DFT results

TiCo(1 1 0) (Pm-3m, #221), film thickness 12.5 Å
functional: PBE
remark: doubtful
workfunction: 4.05 eV

Fe2SnGe (P-6m2)
functional: PET-OMat-S (machine-learned potential)
bulk modulus: 98 GPa

thallium(I) oxide (R-3m, #166), isolated sheet, 4 monolayers
functional: r2SCAN+rVV10
valence band maximum below the vacuum level: 4.92 eV

rocksalt tantalum carbide(0 0 1), film thickness 17.9 Å
functional: RPBE
computed E_gap: 0.00 eV